Computed values

* Li2Si3O7 [Pbcm, orthorhombic]: DFT (r2SCAN) bulk elastic modulus 75 GPa